crystal, case, theory, remark, result
wurtzite-type AlN with magnesium substituted on 4.17% and titanium on 4.17% of the cation sites, "zero stress, one Al44Mg2Ti2N48 SQS supercell, coherent switching path through the planar layered-hexagonal structure", DFT (LDA), not checked against measurements, barrier height for polarization switching 154.1 meV per formula unit; energy difference between the reversed and initial states at fixed dopant positions 1.8 meV per formula unit; half the switched polarization along c 133.3 μC/cm²
wurtzite Al0.67Sc0.33N with Zn on 6.25% of the cation sites and compensating vacancies on 2.08% of the N sites, "stress-free, single Al29Sc16Zn3N47 special quasirandom structure, lowest-barrier path found without constraints for polarization reversal in 48 formula units", DFT-PBEsol, not checked against measurements, barrier height for polarization switching 59.4 meV per formula unit
wz-AlN with a cation-site B concentration of 4.17%, "(0001)-oriented film at -2% biaxial strain, single Al46B2N48 special quasirandom structure, lowest unconstrained polarization-switching path found for 48 formula units", DFT (LDA), not checked against measurements, barrier height for polarization switching 96.8 meV per formula unit
wurtzite AlN with La on 16.7% of the cation sites, "(0001) film at -3% biaxial strain, one quasi-random Al40La8N48 cell, uniform polarization reversal through the layered hexagonal structure", HSE06 on r2SCAN+rVV10 geometries, not checked against measurements, barrier height for polarization switching 491.8 meV per formula unit
"magnesium-doped ZrO2 in the polar Pca2_1 phase, Mg on 3.12% of cation sites with compensating V_O on 1.56% of O sites", "(001)-oriented film at -1% biaxial strain, single Zr31MgO63 special quasirandom structure, lowest unconstrained polarization-switching path found for 32 formula units", r2SCAN+rVV10, not checked against measurements; the path passes a structure below both polar states, barrier height for polarization switching 28.9 meV per formula unit
polar orthorhombic HfO2 with Si substituting for 6.25% of the cations, "(111) film, 0% biaxial strain, Hf30Si2O64 SQS cell, homogeneous polarization switching via Pbcm with O crossing the cation planes", DFT (LDA), not checked against measurements, barrier height for polarization switching 195.1 meV per formula unit; energy difference between the reversed and initial states at fixed dopant positions 0.2 meV per formula unit; half the switched polarization along c 79.1 μC/cm²
polar orthorhombic (Pca21) Hf0.5Zr0.5O2 with Ti on 6.25% of the cation sites, "(111) film at +3% biaxial strain, one quasi-random Hf15Zr15Ti2O64 cell, uniform polarization reversal with oxygen crossing the cation planes, through Pbcm", DFT (LDA), not checked against measurements, barrier height for polarization switching 168.5 meV per formula unit; energy difference between the reversed and initial states at fixed dopant positions 3.7 meV per formula unit; half the switched polarization along c 75.4 μC/cm²
wz-GaN with a cation-site Sc concentration of 50%, "(0001)-oriented film at -3% biaxial strain, single Ga24Sc24N48 special quasirandom structure, lowest unconstrained polarization-switching path found for 48 formula units", HSE06 on r2SCAN+rVV10 geometries, not checked against measurements, barrier height for polarization switching 73.5 meV per formula unit